| Formula | Space group | Theory | Remark | Formation energy per atom [eV atom⁻¹] |
|---|---|---|---|---|
| intermetallic UOs2 | P63/mmc | BEEF-vdW | doubtful: it includes the strain energy of another functional's geometry | -0.2 |